Crystal & Space group & Case & Functional & Remark & Result \\
\hline
cubic Cu7Al & Fm-3m, No. 225 & - & DFT-r2SCAN & - & formation energy -0.09 eV per atom \\
tetragonal NaAgCrO4 & I-4, No. 82 & - & DFT-r2SCAN & - & calculated band gap 1.54 eV \\
Ga2AlN2P & Imm2 & - & DFT (LDA) & without LO-TO splitting & ω_max(Γ) 679 cm-1 \\
orthorhombic Rh3PtAl4 & Pmmm, No. 47 & - & DFT-HSE06 & - & Debye temperature Θ_D from the average sound velocity 468.7 K \\
Co2Mn3 & C2/m & - & DFT-PBEsol & not the ground state; doubtful & average of the 12 shortest interatomic distances from the Mn site 2.436 Å \\
orthorhombic V6WFe & Amm2, No. 38 & - & SevenNet-l3i5 (machine-learned potential) & - & lowest Γ-point phonon frequency excluding acoustic modes (imaginary reported as negative) 99.25 cm-1 \\
rhombohedral CoCrCl6 & R-3, No. 148 & - & DFT-r2SCAN & - & total magnetic moment per atom 0.12 Bohr magnetons per atom \\
monoclinic C12H4Cl4S4 & P2_1/c, No. 14 & - & DD-RSH-CAM & - & calculated band gap 4.46 eV \\
tetragonal TiNb2Si2 & P4/mbm, No. 127 & -0.75% isotropic strain within the (001) plane & DFT-r2SCAN & - & density of electronic states g(E) within roughly 0.2 eV on either side of the Fermi level 0.251 states/eV per atom; E(ε) − E(0) 2.321 meV per atom; ⟨σ_∥⟩ (tension positive) -2.991 GPa \\
orthorhombic Cd4S3Se & Pmm2, No. 25 & - & r2SCAN+rVV10 & - & theoretical density 5.761 g/cm^3; mean nearest-neighbour (NN) spacing 2.669 Å; unit-cell edge length a 3.764 Å; lattice constant b 3.835 Å; length of lattice vector c 12.48 Å; average of the 5 shortest interatomic distances from the Cd site 2.704 Å \\
ZrVSnSe6 & P3m1 & - & rev-vdW-DF2 & - & calculated band gap 0.00 eV \\
orthorhombic La3Y5ScGa6 & F222, No. 22 & - & DFT-r2SCAN & doubtful: it includes the strain energy of another functional's geometry & formation energy -0.52 eV per atom \\